When PbSiP2 (space group R3m) (+1.6% biaxial strain in the (0001) plane) is calculated with PET-MAD-S 1.6+D3(BJ) (machine-learned potential), the mean atomic volume is 27.3 Å^3/atom.
When Co3Ag3Sn2 (space group P4mm) (at 10 GPa) is calculated with PET-OMat-S (machine-learned potential), the mean atomic volume is 14.8 Å^3/atom.